{"compound": "free-standing monolayer 1T-PtSe2 with one Pt vacancy and one adsorbed V atom", "system": "adatom arriving from the upper side, at its relaxed position, 47-atom periodic layer", "method": "r2SCAN+rVV10", "HOMO energy referenced to vacuum at the atom-bearing face [eV]": -4.57, "E_LUMO − E_vac (atom side) [eV]": -4.34}
{"compound": "single Sr atom on suspended single-layer InSe with one V_Se in the top face", "system": "adatom arriving from the upper side, at its relaxed position, 63-atom periodic layer", "method": "HSE06+rVV10 on r2SCAN+rVV10 geometries", "HOMO energy referenced to vacuum at the atom-bearing face [eV]": -4.47, "E_LUMO − E_vac (atom side) [eV]": -3.29}
{"compound": "one Cs atom on a free-standing 1H-MoSe2 sheet missing one complete MoSe_6 trigonal prism", "system": "adsorption geometry, 74-atom sheet under periodic boundary conditions", "method": "HSE06+rVV10 on r2SCAN+rVV10 geometries", "HOMO energy referenced to vacuum at the atom-bearing face [eV]": -5.21, "E_LUMO − E_vac (atom side) [eV]": -4.50}